DFT results

TaMgLaSrO6 (No. 7)
functional: DFT (r2SCAN)
ε_static (point-charge screening): 24.4

In2Ba4Te2Se5 (No. 127)
functional: r2SCAN+rVV10
ε_static (point-charge screening): 13.5